Computed values

DFT (r2SCAN) gives wurtzite AlN ((0001) film at -3% biaxial strain, single domain) (remark: not checked against measurements) a piezoelectric modulus e33 of 0.98 C/m2, a piezoelectric modulus e31 of -0.75 C/m2, a piezoelectric modulus e15 of -0.52 C/m2 and an e31,f of -0.98 C/m2.